Computed values

Pt6 Si5 (P21/m), (10-1) facet / r2SCAN / work function: 4.8 eV
Mn2Si (I4/mmm), (102) surface / r2SCAN / work function: 4.3 eV
Cu1 Hf1 Ir1 (Imma), (121) facet / r2SCAN / work function: 4.4 eV
Au4 K2 Na1 (R-3m), (0001) facet / r²SCAN+rVV10 / work function: 1.8 eV
Pd1 Si1 Zr4 (P4/mcc), (332) facet / r2SCAN / work function: 3.9 eV
LaYO2 (R-3m), (01-12) surface / r2SCAN / work function: 2.4 eV
Sc2TiPt3 (Immm), (112) surface / PBEsol / work function: 4.0 eV
Bi1 Nd5 Pd2 (I4/mcm), (102) facet / r2SCAN / work function: 3.0 eV
Mo1 Re1 V2 (Fm-3m), (211) facet / r2SCAN / work function: 4.1 eV
Al2 La5 (Ibam), (130) facet / r2SCAN / work function: 3.0 eV
eta2-CuAl (C2/m), (20-1) facet / r2SCAN / work function: 4.2 eV
Al1 Pt1 Sc1 (Pnma), (112) facet / r2SCAN / work function: 4.1 eV